RuAl (CsCl prototype), Σ5 (310)[001] symmetric tilt GB, Ru on Al site, substitutional at Al, d = 2.5 Å from the GB plane, antisite coverage 1 per 0.84 nm²
functional: DFT (r2SCAN)
remark: not checked against measurements
segregation energy from a substitutional site in bulk RuAl (negative if bound): 0.61 eV